Calculated properties

crystal, system, theory, remark, result
interstitial H near the a-ZrO₂/a-Al₂O₃ interface, "d = 1.7 Å from interface 1 into a-Al₂O₃, bonding: 1 O (q = +1), 1 Al (q = -1)", r²SCAN, "one site in one model; a metastable level in HSE06; the H stays a proton, with its electrons on the stack's own atoms; the same calculation in HSE06 missed its lab check", transition level above valence band of amorphous ZrO2 (+1/0) 3.83 eV; transition level above valence band of amorphous ZrO2 (0/-1) 2.31 eV
interstitial H near the interface of amorphous ZrO2 on amorphous SiO2, "4.6 Å into the amorphous ZrO2 from interface 1, bonded to 1 O at charge +1, bonded to 3 Zr at charge -1", r²SCAN, "one site in one model; a metastable level in HSE06; the H stays a proton, with its electrons on the stack's own atoms; its depth differs with its charge; the same calculation in HSE06 missed its lab check", transition level above valence band of amorphous ZrO2 (0/-1) 1.14 eV